Simulation summary

CaNiZn2 in Cmcm / r²SCAN / ρ: 5.31 g/cm³ / E_hull (compound itself excluded from the hull): 23 meV/atom / atomisation energy per atom: 2.69 eV per atom / density of states at the Fermi energy: 0.54 per eV per atom
Cl1 F2 Li1 in I-42d, No. 122 / r2SCAN+rVV10 / ρ: 2.26 g/cm³ / E_hull (compound itself excluded from the hull): 97 meV/atom / atomisation energy per atom: 2.96 eV per atom
Be1 Br5 Cs2 In1 in I4/mcm, No. 140 / r2SCAN+rVV10 / ρ: 4.21 g/cm³ / E_hull (compound itself excluded from the hull): 60 meV/atom / atomisation energy per atom: 3.19 eV per atom
Br6 Cs2 In1 Sc1 in Fm-3m, No. 225 / r2SCAN+rVV10 / ρ: 4.04 g/cm³ / E_hull (compound itself excluded from the hull): 38 meV/atom / atomisation energy per atom: 3.51 eV per atom
Ni1 P1 Rh1 in P-62m, No. 189 / r²SCAN / ρ: 9.01 g/cm³ / E_hull (compound itself excluded from the hull): 71 meV/atom / atomisation energy per atom: 5.13 eV per atom / density of states at the Fermi energy: 0.42 per eV per atom
Cs1 Na1 O3 Zr1 in I4mm, No. 107 / r²SCAN / ρ: 4.86 g/cm³ / E_hull (compound itself excluded from the hull): 77 meV/atom / atomisation energy per atom: 5.32 eV per atom
Al2 Ge1 Tc2 in P3m1, No. 156 / r²SCAN / ρ: 6.63 g/cm³ / atomisation energy per atom: 4.83 eV per atom / density of states at the Fermi energy: 0.581 per eV per atom
DyThN2 in R-3m / r²SCAN / ρ: 10.97 g/cm³ / E_hull (compound itself excluded from the hull): 30 meV/atom / density of states at the Fermi energy: 0.26 per eV per atom
NbSeBr in R3m / r2SCAN+D4 / ρ: 5.81 g/cm³ / E_hull (compound itself excluded from the hull): 5 meV/atom
P1 Y1 Zr1 in Pnma, No. 62 / r²SCAN / ρ: 5.49 g/cm³ / atomisation energy per atom: 5.54 eV per atom / density of states at the Fermi energy: 0.724 per eV per atom
Au2 K1 Li3 in P4/nmm, No. 129 / r²SCAN / ρ: 4.78 g/cm³ / E_hull (compound itself excluded from the hull): 61 meV/atom / atomisation energy per atom: 2.43 eV per atom / density of states at the Fermi energy: 0.35 per eV per atom
Tl2BeSiTe4 in I-42m / r2SCAN+rVV10 / ρ: 6.79 g/cm³ / E_hull (compound itself excluded from the hull): 3 meV/atom / atomisation energy per atom: 3.23 eV per atom
Ca1 Cd3 in P63/mmc, No. 194 / r²SCAN / ρ: 6.46 g/cm³ / atomisation energy per atom: 1.60 eV per atom / density of states at the Fermi energy: 0.374 per eV per atom
KCu4As2 in R-3m / r²SCAN / ρ: 5.90 g/cm³ / E_hull (compound itself excluded from the hull): -16 meV/atom / atomisation energy per atom: 3.39 eV per atom / density of states at the Fermi energy: 0.28 per eV per atom
Lu2 Mg3 Pd5 in R-3m, No. 166 / r²SCAN / ρ: 8.97 g/cm³ / E_hull (compound itself excluded from the hull): 8 meV/atom / atomisation energy per atom: 4.23 eV per atom / density of states at the Fermi energy: 0.45 per eV per atom
B2 Ba1 Ru2 in I4/mmm, No. 139 / r²SCAN / ρ: 6.63 g/cm³ / E_hull (compound itself excluded from the hull): -43 meV/atom / atomisation energy per atom: 5.77 eV per atom / density of states at the Fermi energy: 0.48 per eV per atom